Formula	Space group	System	Functional	Result
Mg₁₅Te₄Se₁₁	P2₁, no. 4	(1 0 1̄) slab	r2SCAN meta-GGA	surface energy 0.44 J/m²
GaFeCdCaO₅	P2₁2₁2₁, no. 19	-	r2SCAN+U	mean atomic volume 12.2 A^3/atom
Zr₈YSrC₃N₇	P2/m, no. 10	-	GGA-PBEsol	incompressibility 226 GPa
La2ZnO4	P42/ncm	-	r2SCAN+U	density ρ 6.87 g cm⁻³; decomposition energy (negative if stable) 55 meV atom⁻¹
InScAuAgO₄	R3m, no. 160	-	r2SCAN+rVV10	ΔHf -1.86 eV per atom
BaSiN₂	R3, no. 146	-	r2SCAN meta-GGA	density ρ 4.98 g cm⁻³; decomposition energy (negative if stable) 295 meV atom⁻¹; E_coh 5.15 eV per atom
zinc metagermanate	C2/c, no. 15	-	G₀W₀@r2SCAN (with r2SCAN's spin-orbit coupling added)	theoretical Eg^dir (G0W0+SOC) 4.75 eV; theoretical G₀W₀+SOC gap difference Eg(direct) − Eg(fundamental) 0.16 eV
Al₂CuCsSe₄	Ima2, no. 46	(1 0 0) slab	r2SCAN meta-GGA	ionisation energy 3.05 eV
Sc₂SiTe	Cmcm, no. 63	-	r2SCAN meta-GGA	theoretical electronic band gap 0.00 eV
Cs2Cd3S4	Ibam	-	DD-RSH-CAM with spin-orbit coupling	theoretical electronic band gap 3.75 eV
GdIn7Se19S	P21	(001) surface	r2SCAN meta-GGA	surface energy 0.14 J/m²
Rh₃Ni₆Sb₇Te₅	P31m, no. 157	-	r2SCAN meta-GGA	mean atomic volume 20.5 A^3/atom
Ni₃As	Cmcm, no. 63	(0 1 0) slab, slab: large	r2SCAN meta-GGA	DFT-r2SCAN adsorption energy of atomic fluorine -0.09 eV
Nb₉Li₇O₁₈	P6₃/mmc, no. 194	-	r2SCAN meta-GGA	shear modulus μ 89 GPa; elastic modulus 222 GPa
Bi₁₃Lu₃O₂₄	R3, no. 146	(0001) slab	r2SCAN meta-GGA	surface energy 0.57 J/m²
In₃Pt₂RuLa₃	P6̄2m, no. 189	-	DFT-LDA	incompressibility 105 GPa